First-principles data

Within PBEsol on r2SCAN geometries, one impact of a neutral 50 eV Ar atom on β-Si3N4(0001) with OH and NH coverages of 6.0 and 6.0 nm⁻² (incident along the normal, on a line that passes 1.51 Å from H 1.1 Å above the top and 0.44 Å from H 0.5 Å above the top, slab at 0 K, at the moment of the greatest force on the projectile) (remark: not checked against measurements; one trajectory, not a mean) is found to have a potential energy relative to the slab at rest and the projectile at infinity of 14.45 eV.